Computed values

1. periclase (MgO), C substitutional on O (CO), charge 0, spin 1, about D3d symmetry, nucleus: Mg with 5 O at 2.04 to 2.14 Å and 1 C at 2.18 Å, 2.18 Å from the atom with the most spin, mean of 6 alike: DD-PBE0 on HSE06 geometries (remark: the isotropic part lacks core polarization) isotropic hyperfine constant a(²⁵Mg) -4.20 MHz, anisotropic ²⁵Mg hyperfine coupling constant b (A∥ = a + 2b) -1.02 MHz
2. alpha-quartz SiO2 (P3221), Mg on Si's site next to N on O's site, charge 0, spin 1/2, about C1 symmetry, nucleus: Mg with 3 O at 1.84 to 2.30 Å and 1 N at 2.10 Å, part of the defect, 2.1 Å from the atom with the most spin: DD-PBE0 on HSE06 geometries (remark: the isotropic part lacks core polarization) isotropic hyperfine constant a(²⁵Mg) 2.74 MHz, anisotropic ²⁵Mg hyperfine coupling constant b (A∥ = a + 2b) -0.34 MHz